orthorhombic intermetallic Pt3Co2 [Cmmm, orthorhombic]
functional: AM05
remark: doubtful: it includes the strain energy of another functional's geometry
formation energy: -0.03 eV per atom

ZnMn4Se2Te3 [I-4m2]
functional: MACE-MPA-0 (machine-learned potential)
formation energy: -0.33 eV per atom

monoclinic C10Cl8 [P2_1/c, monoclinic]
functional: DFT-LDA
remark: doubtful: it includes the strain energy of another functional's geometry
formation energy: -0.06 eV per atom

cubic KTaN2 (potassium tantalum nitride) [Fd-3m, cubic]
functional: GGA-PBEsol
formation energy: -0.83 eV per atom